Computed values

PBE run on WTaO4 (P-421m), neutral Ta vacancy, 24-atom cell, from the pure elements finished: formation energy = 2.68 eV
PBEsol run on rhombohedral LaNi2Si (R-3m), neutral La vacancy defect (VLa), pure-element reservoirs, 32-atom supercell finished: formation energy = 3.68 eV
PBEsol run on hexagonal molybdenum disilicide, neutral Mo antisite on the Si site (MoSi), supercell of 27 atoms, under molybdenum-rich conditions finished: formation energy = 2.19 eV
PBE run on β-silicon nitride, neutral H interstitial (H_i), supercell of 42 atoms, under silicon-rich conditions finished: formation energy = 3.88 eV
PBEsol run on ZrO2 (Pnma), neutral He interstitial, 24-atom cell, O-rich finished: formation energy = 0.01 eV
PBE+D3(BJ) run on trigonal Hf5S9Se (P3m1), neutral Se antisite on the S site (SeS) (site 9 of 9), pure-element reservoirs, 45-atom supercell finished: formation energy = 0.57 eV
LDA run on elpasolite dipotassium sodium hexafluoroaluminate, neutral Al vacancy defect (VAl), pure-element reservoirs, 40-atom supercell (remark: doubtful: it includes the strain energy of another functional's geometry) finished: formation energy = 17.84 eV
PBEsol run on tetragonal Ca2AuAgSb4 (P-4m2), neutral Ca antisite on the Sb site (CaSb) (site 1 of 3), pure-element reservoirs, 32-atom supercell finished: formation energy = -0.40 eV
PBEsol run on orthorhombic TiGeSi (F222), neutral Ti vacancy defect (VTi) (next to 6 Ge and 4 Si), pure-element reservoirs, 36-atom supercell finished: formation energy = 3.72 eV
PBEsol run on NiAs-type PtSn, neutral Pt vacancy defect (VPt), supercell of 32 atoms, under tin-rich conditions finished: formation energy = 0.21 eV
SevenNet-l3i5 (machine-learned potential) run on trigonal CdZnSSe (P3m1), neutral Se antisite on the S site (SeS) (next to 4 Zn), pure-element reservoirs, 32-atom supercell finished: formation energy = 0.04 eV
SevenNet-l3i5 (machine-learned potential) run on orthorhombic GaAlPAs (Pmm2), neutral P vacancy defect (VP) (site 2 of 3), pure-element reservoirs, 24-atom supercell (remark: doubtful: the cells may differ in a second way, such as a distortion that only some of them made, so their differences needn't come from the stated change) finished: formation energy = 3.24 eV
PBE run on cristobalite-type boron phosphate, neutral P vacancy defect (VP), pure-element reservoirs, 48-atom supercell (remark: doubtful) finished: formation energy = 15.36 eV
r2SCAN+rVV10 run on Rh2P (Fm-3m), neutral P-on-Rh antisite, 24-atom cell, Rh-rich (remark: doubtful: it includes the strain energy of another functional's geometry) finished: formation energy = 5.30 eV
SevenNet-l3i5 (machine-learned potential) run on rhombohedral CaPbF4 (R-3m), neutral F vacancy defect (VF) (next to 1 Ca, 6 F and 3 Pb), -1% biaxial strain in the (0001) plane (cubic {111}), 24-atom supercell, referenced to the pure elements finished: formation energy = 4.82 eV
PET-OMat-S (machine-learned potential) run on FeCo3 (P4/mmm), neutral Co-on-Fe antisite, 32-atom cell, Co-rich finished: formation energy = 0.02 eV